DFT results

Task: estimate the r²SCAN shifted to the HSE06 gap result for trigonal BaMnP₂S₈ in P3̄.
Answer: theoretical energy difference ΔE (absorption onset minus band gap) 0.30 eV, threshold energy for direct absorption of 10 per micrometer 1.15 eV, direct absorption coefficient at 589 nm 29 per μm and ideal PCE at 0.5 μm absorber thickness (direct transitions only) 16.5 %

Task: estimate the r²SCAN+U result for trigonal RbNiAsF₆ in P3.
Answer: valence-band effective DOS at 300 K 1.2e+21 per cm³, E(VB) − E(VB−1) in the spin channel of the valence-band maximum 0.79 eV and energy distance to the opposite-spin VBM 0.11 eV